crystal & symmetry & system & theory & remark & result & lab value \\
\hline
Ti4Cu2Al3Pt & No. 38 & - & PET-OMat-S (machine-learned potential) & - & formation energy from the elements -0.45 eV/atom & - \\
Au4Cu(100) & No. 87 & 12.8 Å film & vdW-DF-cx & doubtful: it includes the strain energy of another functional's geometry & surface energy per unit area 1.76 J/m^2 & Cu0.2Au0.8 (alloy): mean surface energy 1.14 J/m² (1123 K) \\
uranium boron carbide & No. 63 & neutral H interstitial defect, 24-atom cell, from the pure elements & DFT-r2SCAN & - & E_f 0.26 eV & - \\
ScAgF4(110) & No. 14 & 9.7 Å film & HISS & - & calculated smallest direct gap 5.134 eV & - \\
CaRh2GaGe(100) & No. 107 & 4.2 Å film & SG4 & - & density of states N(E) averaged over approximately EF ± 0.2 eV 0.707 states/eV per atom & - \\
Cs2GeF2Cl4 & No. 139 & - & DFT-PBEsol & - & CBM effective mass 0.75 m_0 & - \\
VNb4O12 & No. 1 & neutral O-site vacancy (site 12 of 12), 34-atom cell & HISS & - & calculated E_gap (HOMO-LUMO) 2.299 eV; total spin moment per cell 4 Bohr magnetons; maximum atom-resolved spin moment 1.536 Bohr magnetons & - \\
NbNiAl2 & No. 119 & - & DFT-PBEsol & - & elastic constant C33 199.5 GPa; elastic constant C44 50.97 GPa; ν (Hill average) 0.355 & - \\
Zr3Co2Ga4 & No. 174 & Mn-on-Co substitution (next to 3 Ga and 6 Zr), 1 in 6 & DFT-r2SCAN & - & a 6.923 Å; length of lattice vector c 3.489 Å; doped-site bond distance d_avg, averaged over the 9 nearest neighbours 2.644 Å; ΔV_atom/V_atom 0.442 % & - \\
Ba5Co5O14 & P-3m1 & - & MGGAC & doubtful & maximum atom-resolved spin moment 3.125 Bohr magnetons & - \\
LaIr2B2C(100) & No. 139 & 5.8 Å film & DFT-r2SCAN & - & density of states N(E) averaged over approximately EF ± 0.2 eV 0.373 states/eV per atom & - \\
HfPt4Se10 & No. 164 & neutral Se interstitial, 45-atom cell, from the pure elements & r2SCAN+D3(BJ)-ATM & - & E_f 1.36 eV & - \\